DFT results

compound; space group; method; bulk modulus [GPa]; measured
YMgIr2BeZn; Cm; r2SCAN; 143; -
MgNb2O6 (magnesium niobate); P3; r2SCAN; 152; -
RbTiTe2; C2/c; r2SCAN; 13; -
Ca2VO3; P-3m1; r2SCAN+U; 137; -
NdCoGe; P4/nmm; r2SCAN; 76; -
Ru2HfGe; Fm-3m; r2SCAN; 233; -
LuCr2Mo5O12; R3; r2SCAN+U; 197; -
MgGeP2; Pna21; r2SCAN; 71; -
MnIrBe2; Fm-3m; r2SCAN; 188; -
Ba4MnFeWSbO12; P4_2mc; r2SCAN; 123; -
CrTa17N9; P1; r2SCAN; 279; -
Ni3Mo8N12; P-31m; r2SCAN; 299; -
YSc3Fe6Si2; P3m1; r2SCAN; 119; -
Mn4Sn; I4/m; r2SCAN; 77; -
CaCu4O6; P-1; r2SCAN+U+rVV10; 78; -
NiMoN2; P6_3/mmc; r2SCAN; 254; -
KCuMoO4(OH); Pnma; r2SCAN; 40; -
Cu3Pd(P2O7)2; P-1; r2SCAN+rVV10; 62; -
MgW2N4; R-3m; r2SCAN; 310; -
Li2Mn(CO3)2(O2); P-1; r2SCAN+U; 57; -
ZnGaMoO4; R3m; r2SCAN+U; 191; -
spinel cadmium chromite; Fd-3m; r2SCAN+U; 186; -
full-Heusler Mn2TiAl; -; r2SCAN; 73; -
CuSe2; P1; r2SCAN+rVV10; 54; -
HfZr2Se4; Pnnm; r2SCAN+rVV10; 91; -
La3Co2TlSn6; Cmmm; r2SCAN; 71; -
Co6GaGe; P-6m2; r2SCAN; 166; -
MoMn3Si2C2; P3m1; r2SCAN; 197; -
BaFe3AsO7; R-3m; r2SCAN+U; 59; -
Sc6Ir16Si7; Fm-3m; r2SCAN; 237; -
chalcopyrite copper gallium sulfide; I-42d; r2SCAN; 86; bulk modulus = 94 GPa (chalcopyrite)
Ca3FeO5; P6_3/mmc; r2SCAN; 126; -